Simulation summary

Compound  Symmetry  lab value  Theory  Formation enthalpy [eV per atom]
tantalum oxydichloride (TaOCl2)  C2/m, no. 12  TaOCl2 (phase not stated): formation enthalpy = -188 kcal/mol, or -2.038 eV/atom (298 K)  HSE06+D3  -1.98
Sr2GaTaO6  Fm-3m  -  r²SCAN  -3.05
cubic pyrochlore yttrium digermanate  -  -  r²SCAN  -2.85
LaSnBi  Cmcm  -  GGA-PBE  -0.74
LaNi2H4  Cmmm, no. 65  -  r²SCAN  -0.36
CsLuMgS3  Cmcm, no. 63  -  HSE06+D3  -1.93
Ca2AuPBr2  P63/mmc, no. 194  -  r²SCAN  -1.65
pyrite-type cadmium peroxide  -  -  r²SCAN  -0.67